First-principles data

With r2SCAN+rVV10, we obtain for polar orthorhombic Hf₀.₅Zr₀.₅O₂ with Ti substituting for 6.25% of the cations ((001) thin film, in-plane biaxial strain 0%, one Hf₁₅Zr₁₅Ti₂O₆₄ quasirandom supercell, homogeneous ferroelectric switching with the path passing through the tetragonal polymorph) a volume per cation site (at the transition state) of 33.35 Å³ and a theoretical band gap (at the transition state) of 3.64 eV.

With r2SCAN+rVV10, we obtain for polar orthorhombic (Pca21) ZrO2 with Sc on 12.5% of the cation sites and Nb on 12.5% of the cation sites (stress-free, one quasi-random Zr24Sc4Nb4O64 cell, uniform polarization reversal with the polar and spacer layers swapping roles) (remark: another path to the same state is lower) a volume per cation site (at the transition state) of 35.57 Å³ and a theoretical band gap (at the transition state) of 3.93 eV.

With r2SCAN+rVV10, we obtain for Pca2₁ HfO₂ with Y on 3.12% and Ta on 3.12% of the cation sites (fully relaxed, one Hf₃₀YTaO₆₄ SQS, uniform switching through the tetragonal P4_2/nmc structure) a volume per cation site (at the transition state) of 33.31 Å³ and a theoretical band gap (at the transition state) of 4.53 eV.

With r2SCAN+rVV10, we obtain for ZrO₂ (polar orthorhombic, Pca2_1) with Ce on 6.25% of cation sites, dopants filling adjacent cation planes in turn, the planes perpendicular to the orthorhombic c axis of the polar phase (mechanically free Zr₃₀Ce₂O₆₄ cell, single-domain switching by way of Pbcm, oxygen traversing the cation layers) a volume per cation site (at the transition state) of 33.49 Å³ and a theoretical band gap (at the transition state) of 2.41 eV.

Calculations on tetragonal (P42/nmc) ZrO2 with Sr on 3.12% of the cation sites and compensating vacancies on 1.56% of the O sites (clamped to the polar phase's (001) plane at -1% biaxial strain, in its own lowest orientation, one quasi-random Zr31SrO63 cell) with r2SCAN+rVV10 yield a volume per cation site of 33.56 Å³ and a mean in-plane stress (positive if tensile) of -3.1 GPa.

With r2SCAN+rVV10, we obtain for polar Pca2₁ ZrO₂ containing Ca on 3.12% of cation sites together with compensating O-site vacancies on 1.56% of O sites (uniform cation-plane-crossing switching path through Pbcm (oxygen crosses), (111) film, ε_biax = -1%, one quasirandom Zr₃₁CaO₆₃ cell) a volume per cation site (at the transition state) of 33.11 Å³ and a theoretical band gap (at the transition state) of 3.66 eV.

With r2SCAN+rVV10, we obtain for the nonpolar orthorhombic Pbcn polymorph of HfO₂ (pinned to the (111) surface mesh of the polar phase at +3% biaxial strain, own lowest-energy film orientation) a volume per cation site of 36.21 Å³ and a mean in-plane stress (positive if tensile) of 1.9 GPa.

Calculations on P42/nmc Hf₀.₅Zr₀.₅O₂ containing 6.25 cation% Gd, 3.12 cation% Si and compensating vacancies on 1.56% of O sites (zero stress, one Zr₁₅Hf₁₄Gd₂SiO₆₃ special quasirandom structure (SQS)) with r2SCAN+rVV10 yield a volume per cation site of 33.41 Å³.

Calculations on Pca2₁ HfO₂ with Gd on 12.5% and Nb on 12.5% of the cation sites (zero external stress, one special quasi-random Hf₂₄Gd₄Nb₄O₆₄ cell, domain-wall-free switching with interchange of the spacer and polar layers) with r2SCAN+rVV10 (remark: 4f levels left out) yield a volume per cation site (at the transition state) of 34.03 Å³ and a theoretical band gap (at the transition state) of 3.63 eV.

With r2SCAN+rVV10, we obtain for Pca2₁ ZrO₂ with Sc on 12.5% and Ta on 12.5% of the cation sites (zero pressure, single Zr₂₄Sc₄Ta₄O₆₄ SQS realization, uniform (no nucleation or domain walls) switching via Pbcm with through-plane O displacement past the cations) a volume per cation site (at the transition state) of 32.60 Å³ and a theoretical band gap (at the transition state) of 3.99 eV.

Calculations on GaN (wurtzite) (uniform switching path through layered-hexagonal, (0001) film, ε_biax = -2%) with r2SCAN+rVV10 yield a volume per cation site (at the transition state) of 22.19 Å³, a c/a ratio (at the transition state) of 1.698 and a theoretical band gap (at the transition state) of 2.89 eV.

Calculations on polar orthorhombic Hf₀.₅Zr₀.₅O₂ with Ce substituting for 6.25% of the cations (film orientation (001), -3% biaxial strain, single quasi-random Hf₁₅Zr₁₅Ce₂O₆₄ supercell, lowest unconstrained path located for switching 32 formula units) with r2SCAN+rVV10 yield a volume per cation site (at the transition state) of 32.66 Å³ and a theoretical band gap (at the transition state) of 2.45 eV.

Calculations on polar orthorhombic (Pca21) HfO2 with Ce on 37.5% of the cation sites (stress-free, one quasi-random Hf20Ce12O64 cell, lowest unconstrained path found for polarization reversal in 32 formula units) with r2SCAN+rVV10 (remark: the polar phase is strongly distorted) yield a volume per cation site (at the transition state) of 36.09 Å³ and a theoretical band gap (at the transition state) of 2.23 eV.

Calculations on polar Pca2₁ HfO₂ containing In on 6.25% of cation sites together with compensating O-site vacancies on 1.56% of O sites ((111)-oriented film at -2% biaxial strain, single Hf₃₀In₂O₆₃ special quasirandom structure) with r2SCAN+rVV10 yield a volume per cation site of 32.58 Å³, a mean polar displacement of the anions from their fluorite sites of 0.276 Å and a mean in-plane stress (positive if tensile) of -8.2 GPa.

Calculations on wurtzite-type GaN with yttrium substituted on 25% of the cation sites (zero stress, single Ga₃₆Y₁₂N₄₈ SQS, homogeneous polarization switching via the nonpolar h-BN-like phase) with r2SCAN+rVV10 yield a volume per cation site (at the transition state) of 24.95 Å³, a c/a ratio (at the transition state) of 1.370 and a theoretical band gap (at the transition state) of 1.50 eV.

Calculations on Pca2₁ Hf₀.₅Zr₀.₅O₂ with Sc on 3.12% and Ta on 3.12% of the cation sites (zero external stress, one special quasi-random Hf₁₅Zr₁₅ScTaO₆₄ cell, domain-wall-free switching with interchange of the spacer and polar layers) with r2SCAN+rVV10 (remark: another path to the same state is lower) yield a volume per cation site (at the transition state) of 35.62 Å³ and a theoretical band gap (at the transition state) of 4.66 eV.

With r2SCAN+rVV10, we obtain for ZrO₂ + 3.12 at.% Ba (cation basis), orthorhombic Pbca, antipolar, with 1.56% of O sites empty to balance the dopant charge (polar-phase (001) in-plane lattice, ε_∥ = 0%, this phase in its lowest-energy epitaxial orientation, single quasirandom Zr₃₁BaO₆₃ supercell) a volume per cation site of 34.18 Å³ and a mean in-plane stress (positive if tensile) of 1.5 GPa.

Calculations on polar orthorhombic (Pca21) HfO2 with Al on 12.5% of the cation sites, Ge on 6.25% of the cation sites and compensating vacancies on 3.12% of the O sites (stress-free, one quasi-random Hf26Al4Ge2O62 cell) with r2SCAN+rVV10 (remark: the polar phase is strongly distorted) yield a volume per cation site of 32.39 Å³ and a mean polar displacement of the anions from their fluorite sites of 0.146 Å.

Calculations on monoclinic (P21/c) ZrO2 with Ga on 6.25% of the cation sites and compensating vacancies on 1.56% of the O sites (clamped to the polar phase's (111) plane at +2% biaxial strain, in its own lowest orientation, one quasi-random Zr30Ga2O63 cell) with r2SCAN+rVV10 yield a volume per cation site of 33.74 Å³ and a mean in-plane stress (positive if tensile) of -2.0 GPa.

Calculations on tetragonal (P42/nmc) ZrO₂ doped with 6.25 at.% Ti (cation basis) (polar-phase (111) in-plane lattice, ε_∥ = -2%, this phase in its lowest-energy epitaxial orientation, single quasirandom Zr₃₀Ti₂O₆₄ supercell) with r2SCAN+rVV10 yield a volume per cation site of 33.44 Å³ and a mean in-plane stress (positive if tensile) of -2.1 GPa.

With r2SCAN+rVV10, we obtain for polar orthorhombic (Pca21) ZrO2 with Al on 6.25% of the cation sites and compensating vacancies on 1.56% of the O sites ((001) film at -3% biaxial strain, one quasi-random Zr30Al2O63 cell, uniform polarization reversal with oxygen crossing the cation planes, through Pbcm) a volume per cation site (at the transition state) of 32.13 Å³ and a theoretical band gap (at the transition state) of 3.82 eV.

Calculations on HfO₂ + 12.5 at.% Lu (cation basis), orthorhombic Pbca, antipolar, with 3.12% of O sites empty to balance the dopant charge (zero stress, one Hf₂₈Lu₄O₆₂ special quasirandom structure (SQS)) with r2SCAN+rVV10 yield a volume per cation site of 33.52 Å³.

With r2SCAN+rVV10, we obtain for antipolar Pbca Hf₀.₅Zr₀.₅O₂ co-doped with 6.25% Al and 3.12% Ge on the cation sublattice and charge-compensated by 1.56% vacancies on the O sublattice (zero stress, one Zr₁₅Hf₁₄Al₂GeO₆₃ special quasirandom structure (SQS)) a volume per cation site of 32.69 Å³.

Calculations on Cd-doped tetragonal (P42/nmc) HfO₂ with Cd on 3.12% of cation sites and compensating vacancies on 1.56% of O sites (zero stress, one Hf₃₁CdO₆₃ special quasirandom structure (SQS)) with r2SCAN+rVV10 yield a volume per cation site of 33.10 Å³.

With r2SCAN+rVV10, we obtain for (Zn, O)-codoped zb-Al₀.₇₅Sc₀.₂₅N (Zn on 2.08% of cation sites, O on 2.08% of anion sites) (zero stress, one Al₃₅Sc₁₂ZnN₄₇O special quasirandom structure (SQS)) a volume per cation site of 22.67 Å³.

Calculations on polar orthorhombic (Pca21) ZrO2 with Ge on 6.25% of the cation sites ((111) film at -2% biaxial strain, one quasi-random Zr30Ge2O64 cell, lowest unconstrained path found for polarization reversal in 32 formula units) with r2SCAN+rVV10 yield a volume per cation site (at the transition state) of 33.21 Å³ and a theoretical band gap (at the transition state) of 4.35 eV.

Calculations on layered hexagonal (held flat) ZnO with Mg on 33.3% of the cation sites (clamped to the wurtzite phase's (0001) plane at +1% biaxial strain, one quasi-random Zn32Mg16O48 cell) with r2SCAN+rVV10 yield a volume per cation site of 21.35 Å³, a c/a ratio of 1.409 and a mean in-plane stress (positive if tensile) of -17.3 GPa.

Calculations on wurtzite-type Al₀.₆₇Sc₀.₃₃N with yttrium substituted on 2.08% of the cation sites (zero stress, single Al₃₁Sc₁₆YN₄₈ SQS, homogeneous polarization switching via the nonpolar h-BN-like phase) with r2SCAN+rVV10 yield a volume per cation site (at the transition state) of 22.29 Å³, a c/a ratio (at the transition state) of 1.292 and a theoretical band gap (at the transition state) of 1.95 eV.

With r2SCAN+rVV10, we obtain for Y/W co-doped tetragonal Hf₀.₅Zr₀.₅O₂ (P42/nmc) with 12.5% Y and 6.25% W on the cation sites (zero stress, one Hf₁₃Zr₁₃Y₄W₂O₆₄ special quasirandom structure (SQS)) (remark: the tetragonal cell is distorted, and is tetragonal only on average) a volume per cation site of 34.26 Å³.

Calculations on polar Pca2₁ HfO₂ containing Ca on 3.12% of cation sites together with compensating O-site vacancies on 1.56% of O sites (film orientation (001), 0% biaxial strain, single quasi-random Hf₃₁CaO₆₃ supercell, lowest unconstrained path located for switching 32 formula units) with r2SCAN+rVV10 yield a volume per cation site (at the transition state) of 33.38 Å³ and a theoretical band gap (at the transition state) of 4.14 eV.

Calculations on tetragonal (P42/nmc) Hf0.5Zr0.5O2 with Ga on 6.25% of the cation sites and compensating vacancies on 1.56% of the O sites (clamped to the polar phase's (111) plane at 0% biaxial strain, in its own lowest orientation, one quasi-random Hf15Zr15Ga2O63 cell) with r2SCAN+rVV10 (remark: the tetragonal cell is distorted, and is tetragonal only on average) yield a volume per cation site of 33.25 Å³ and a mean in-plane stress (positive if tensile) of 0.8 GPa.

Calculations on layer-ordered wurtzite AlN with Sc on 41.7% of cation sites, filling one basal plane after the next adjacent one (fully relaxed Al₂₈Sc₂₀N₄₈ supercell) with r2SCAN+rVV10 yield a volume per cation site of 23.89 Å³, a c/a ratio of 1.579 and a mean internal parameter u of 0.3856.